First-principles data

Crystal, System, Theory, Remark, Stable charge with the Fermi level at the VBM of amorphous La2O3 [e], Stable charge with the Fermi level at the CBM of amorphous La2O3 [e]
hydrogen interstitial close to the amorphous La₂O₃/amorphous SiO₂ interface, "5.3 Å from interface 2 in a-La₂O₃, bonded to 1 O for q = +1 and to 3 La for q = -1", HISS, one site in one model; shallow levels aren't counted, 1, -1